Simulation summary

Al3Sc [Pm-3m], Cr on Al's site by r2SCAN (remark: not checked against measurements) → formation energy relative to that of Cr's most stable site (extreme Al-rich limit, where a native defect costs no energy) 1.34 eV, formation energy relative to that of Cr's most stable site (extreme Sc-rich limit, where a native defect costs no energy) 0.00 eV, formation energy relative to that of Cr's most stable site (chemical potentials midway between their two extremes) 0.00 eV
NiAl [Pm-3m], Cr on Al's site by RPBE (remark: not checked against measurements) → formation energy relative to that of Cr's most stable site (extreme Ni-rich limit, where a native defect costs no energy) 0.00 eV, formation energy relative to that of Cr's most stable site (extreme Al-rich limit, where a native defect costs no energy) 0.74 eV, formation energy relative to that of Cr's most stable site (chemical potentials midway between their two extremes) 0.00 eV